crystal	symmetry	case	theory	remark	result
Ag3Cd	P63/mmc	+0.75% uniaxial strain along [0001]	DFT (PBEsol)	-	density of electronic states g(E) within roughly 0.2 eV on either side of the Fermi level 0.229 states/eV per atom; total energy per atom referenced to zero strain 0.343 meV atom⁻¹; σ (uniaxial, tension positive) 1.141 GPa
Co4Fe5Pd	P4/mmm, no. 123	-	MS2	-	density of electronic states g(E) within roughly 0.2 eV on either side of the Fermi level 0.514 states/eV per atom; spin polarization around the Fermi energy -48.30 %; largest local spin magnetic moment μ_spin 3.033 μB
MoReSe4	P-6m2, no. 187	under an applied pressure of 1.5 GPa	DFT (PBE)	-	density of electronic states g(E) within roughly 0.2 eV on either side of the Fermi level 0.564 states/eV per atom
Co3Rh3TiW	P-4m2, no. 115	-	r2SCAN meta-GGA	-	density of electronic states g(E) within roughly 0.2 eV on either side of the Fermi level 0.631 states/eV per atom
MoCu	P4/nmm	-	SCAN	-	density of electronic states g(E) within roughly 0.2 eV on either side of the Fermi level 0.514 states/eV per atom; mean Fermi velocity ⟨v_F⟩ 4.409 10⁵ m/s
AlSb	P4/mmm, no. 123	in the GaSb lattice	DFT-LDA	-	density of electronic states g(E) within roughly 0.2 eV on either side of the Fermi level 0.505 states/eV per atom
Re	P63/mmc	+3% uniaxial strain along [0001], other dimensions held	DFT (PBE)	-	density of electronic states g(E) within roughly 0.2 eV on either side of the Fermi level 0.730 states/eV per atom; mean Fermi velocity ⟨v_F⟩ 5.446 10⁵ m/s; total energy per atom referenced to zero strain 26.21 meV atom⁻¹; σ (uniaxial, tension positive) 18.16 GPa
WReS2Te2	P-6m2	-	DFT-LDA	-	density of electronic states g(E) within roughly 0.2 eV on either side of the Fermi level 0.338 states/eV per atom
RuSi2	Fm-3m, no. 225	-	DFT (PBE)	-	density of electronic states g(E) within roughly 0.2 eV on either side of the Fermi level 0.771 states/eV per atom; mean Fermi velocity ⟨v_F⟩ 5.399 10⁵ m/s
Ca2CrO6Re	Fm-3m, no. 225	in the Sr2CrReO6 lattice	LDA (VWN)	doubtful	density of electronic states g(E) within roughly 0.2 eV on either side of the Fermi level 0.236 states/eV per atom; spin polarization around the Fermi energy -96.80 %; largest local spin magnetic moment μ_spin 2.020 μB
PbGe7	P3m1	-	DFT (PBE)	-	density of electronic states g(E) within roughly 0.2 eV on either side of the Fermi level 0.140 states/eV per atom
MoN2Zr	P4/mmm, no. 123	-	vdW-DF-C09	-	density of electronic states g(E) within roughly 0.2 eV on either side of the Fermi level 0.663 states/eV per atom; mean Fermi velocity ⟨v_F⟩ 5.006 10⁵ m/s